Calculated properties

At the transition-state theory on PBEsol with r2SCAN+rVV10's prefactor level, an isolated molybdenum adatom on the (0001) surface of ruthenium subjected to 1.5% tensile biaxial strain (remark: not checked against measurements) shows a single-path hopping rate in the most favourable direction at 25 °C of 460 s⁻¹, a single-path hopping rate in the most favourable direction at 100 °C of 42000 s⁻¹, a single-path hopping rate in the most favourable direction at 250 °C of 7.4e+06 s⁻¹ and a single-path hopping rate in the most favourable direction at 400 °C of 1.3e+08 s⁻¹.
According to transition-state theory on PBEsol with r2SCAN+rVV10's prefactor, one adsorbed Ir atom on an Mo(211) substrate (remark: the same calculation in r2SCAN+rVV10 missed its lab check on barriers) has a single-path hopping rate in the most favourable direction at 25 °C of 170 s⁻¹, a single-path hopping rate in the most favourable direction at 100 °C of 18000 s⁻¹, a single-path hopping rate in the most favourable direction at 250 °C of 3.5e+06 s⁻¹ and a single-path hopping rate in the most favourable direction at 400 °C of 6.4e+07 s⁻¹.
According to transition-state theory on r2SCAN+rVV10, a single Mo adatom on Cu(111) under 3% of biaxial tension (remark: not checked against measurements; only a scale, as the barrier is under 3 kT) has a single-path hopping rate in the most favourable direction at 25 °C of 4.9e+11 s⁻¹, a single-path hopping rate in the most favourable direction at 100 °C of 5.9e+11 s⁻¹, a single-path hopping rate in the most favourable direction at 250 °C of 7.4e+11 s⁻¹ and a single-path hopping rate in the most favourable direction at 400 °C of 8.4e+11 s⁻¹.
According to transition-state theory on PBEsol with r2SCAN+rVV10's prefactor, one adsorbed Ti atom on an W(110) substrate (remark: the same calculation in r2SCAN+rVV10 missed its lab check on barriers) has a single-path hopping rate in the most favourable direction at 25 °C of 24000 s⁻¹, a single-path hopping rate in the most favourable direction at 100 °C of 1e+06 s⁻¹, a single-path hopping rate in the most favourable direction at 250 °C of 7.4e+07 s⁻¹ and a single-path hopping rate in the most favourable direction at 400 °C of 7.9e+08 s⁻¹.